Crystal	Space group	Case	Method	Remark	Result
gallium phosphide	No. 216	beryllium on a gallium site at a coherent twin boundary (CTB) on (111), ortho-twin, in the -1 charge state	HSE06 on r2SCAN geometries (VASP)	not checked against measurements; uncertain by about 0.005 eV from the potential step across the fault	segregation energy (on the site nearest the fault plane, negative if bound, from the side of the polar fault on which the guest's energy is lower) 0.029 eV; segregation energy (on the lowest site near the fault, negative if bound, from the side of the polar fault on which the guest's energy is lower) 0.001 eV
F_Ni in NiAl(100) (Al-terminated, site depth 1.4 Å)	-	F displaced from the lattice site after relaxation	rev-vdW-DF2	this method missed its lab check on pure metals; metastable, as the impurity lies over 1 eV lower away from the site	segregation energy (from the like site 4.3 Å deep, negative if this site is favored) -0.14 eV
copper	No. 225	P replacing Cu at the peak of the γ-surface path for a 1/6[11$\bar{2}$] displacement on (111)	DFT-r2SCAN	not checked against measurements	segregation energy (on the site nearest the fault plane, negative if bound) -0.140 eV; change in the fault energy per 1% of sites (estimated for a dilute random solution) -9.7 mJ/m²
ruthenium	No. 194	cadmium on a ruthenium site at a coherent twin boundary (CTB) on (10$\bar{1}$1)	RPBE on r2SCAN geometries	not checked against measurements	segregation energy (on the tighter site in the fault plane, negative if bound) -0.024 eV; segregation energy (on the lowest site near the fault, negative if bound) -0.256 eV
SiC	P63mc	Sn on Si's site at the single Shockley stacking fault (4,2) on (0001), 6H polytype, Zhdanov numbers counted towards the Si face, charge 0	DFT-r2SCAN	not checked against measurements	segregation energy (on the site nearest the fault plane, negative if bound) 0.046 eV; segregation energy (on the lowest site near the fault, negative if bound) 0.000 eV
rhodium metal	No. 225	hafnium on a rhodium site at a coherent twin boundary (CTB) on (111)	RPBE on r2SCAN geometries	not checked against measurements	segregation energy (on the site nearest the fault plane, negative if bound) -0.039 eV; segregation energy (on the lowest site near the fault, negative if bound) -0.113 eV
substitutional Ga at a site 1.4 Å below the Mo(100) surface	-	-	r2SCAN+rVV10 on rescaled rev-vdW-DF2 geometries	the same calculation in rev-vdW-DF2 missed its lab check on pure metals; reference state: run without spin, though it may be magnetic	segregation energy (from the like site 4.6 Å deep, negative if this site is favored) 0.10 eV
Si	Fd-3m	interstitial Cr at the extrinsic stacking fault on (111), charge +1	DFT-r2SCAN	not checked against measurements	segregation energy (on the lowest site in or beside the fault, negative if bound) -0.011 eV
tantalum	No. 229	Hf replacing Ta at the peak of the γ-surface path for a 1/2[1$\bar{1}$1] displacement on (110)	PBEsol on r2SCAN geometries	not checked against measurements	segregation energy (on the site nearest the fault plane, negative if bound) -0.217 eV
Br_Nb in NbSi$_2$(10$\bar{1}$2) (Si-terminated, site depth 3.3 Å)	-	Br displaced from the lattice site after relaxation	BEEF-vdW on rescaled rev-vdW-DF2 geometries	the same calculation in rev-vdW-DF2 missed its lab check on pure metals; a host atom moved far off its site; metastable, as a structure with a displaced host atom lies over 1 eV lower; reference state: a host atom moved far off its site	segregation energy (from the like site 4.1 Å deep, negative if this site is favored) -0.43 eV
Ag	Fm-3m	Nb on Ag's site at the top of the slip by 1/6[11-2] on (111)	DFT-r2SCAN	not checked against measurements	segregation energy (on the site nearest the fault plane, negative if bound) 0.038 eV; segregation energy (on the lowest site near the fault, negative if bound) 0.003 eV; change in the fault energy per 1% of sites (estimated for a dilute random solution) 2.4 mJ/m²
aluminum	No. 225	Au_Al at the ISF on the (111) plane	RPBE on rescaled r2SCAN geometries (VASP)	not checked against measurements	segregation energy (on the site nearest the fault plane, negative if bound) 0.010 eV; segregation energy (on the lowest site near the fault, negative if bound) -0.039 eV
W	Im-3m	Zn on W's site at the coherent twin boundary on (112)	DFT-r2SCAN	not checked against measurements	segregation energy (on the site nearest the fault plane, negative if bound) 0.078 eV; segregation energy (on the lowest site near the fault, negative if bound) -0.380 eV
zinc telluride	No. 216	aluminum on a zinc site at a coherent twin boundary (CTB) on (111), ortho-twin, in the +1 charge state	PBEsol on r2SCAN geometries	not checked against measurements	segregation energy (on the site nearest the fault plane, negative if bound, from the side of the polar fault on which the guest's energy is lower) -0.003 eV; segregation energy (on the lowest site near the fault, negative if bound, from the side of the polar fault on which the guest's energy is lower) -0.004 eV
osmium	No. 194	P substituting for Os at the I2 intrinsic stacking fault on (0001)	RPBE on r2SCAN geometries	not checked against measurements; the reference site may not be converged; a lower structure may be missing	segregation energy (on the site nearest the fault plane, negative if bound) -0.545 eV
aluminum nitride	No. 186	Y substituting for Al at an IDB*-type inversion domain boundary on (10$\bar{1}$0), net charge 0 e	DFT-r2SCAN	not checked against measurements	segregation energy (on the site nearest the fault plane, negative if bound) -0.055 eV
Pt in place of one Si atom in the top plane of the Si-terminated IrSi(011) surface	-	axes b < a < c	rev-vdW-DF2	this method missed its lab check on pure metals; reference state: a whole plane shifted sideways, so it may depend on the slab's size	segregation energy (from the like site 4.5 Å deep, negative if this site is favored) -0.91 eV
gallium nitride	No. 186	Zn substituting for Ga at the I2 intrinsic stacking fault on (0001), net charge -1 e	HSE06 on r2SCAN geometries	not checked against measurements	segregation energy (on the site nearest the fault plane, negative if bound, from the side of the polar fault on which the guest's energy is lower) 0.080 eV; segregation energy (on the lowest site near the fault, negative if bound, from the side of the polar fault on which the guest's energy is lower) 0.001 eV
ruthenium aluminide	No. 221	Ru-site Ge at the (110) generalized stacking fault, at the energy maximum along the [001] slip path,	RPBE on r2SCAN geometries	not checked against measurements; the straight path's top, though a path that relaxes sideways is lower	segregation energy (on the site nearest the fault plane, negative if bound) 0.040 eV; segregation energy (on the lowest site near the fault, negative if bound) 0.011 eV
indium phosphide	No. 216	Ge substituting for P at the (110) antiphase boundary, translated along the interface relative to the ideal geometry, total charge -1	DFT-r2SCAN	not checked against measurements; the reference site may not be converged	segregation energy (on the site nearest the fault plane, negative if bound) -0.419 eV
Re	P63/mmc	Cd on Re's site at the I2 stacking fault on (0001)	PBEsol on r2SCAN geometries	not checked against measurements; the reference site may not be converged	segregation energy (on the site nearest the fault plane, negative if bound) 0.012 eV; segregation energy (on the lowest site near the fault, negative if bound) -0.031 eV
Pt	Fm-3m	Cr on Pt's site at the intrinsic stacking fault on (111)	RPBE on r2SCAN geometries	not checked against measurements	segregation energy (on the site nearest the fault plane, negative if bound) 0.040 eV; segregation energy (on the lowest site near the fault, negative if bound) -0.027 eV
Sb_Si in CoSi(100) (Co/Si-terminated, site depth 0.6 Å)	-	Sb displaced from the lattice site after relaxation	RPBE on rescaled rev-vdW-DF2 geometries	the same calculation in rev-vdW-DF2 missed its lab check on pure metals	segregation energy (from the like site 4.4 Å deep, negative if this site is favored) -1.97 eV
gallium antimonide	No. 216	Mg_Ga at the ISF on the (111) plane, net charge -1 e	DFT-r2SCAN	not checked against measurements	segregation energy (on the site nearest the fault plane, negative if bound, from the side of the polar fault on which the guest's energy is lower) -0.027 eV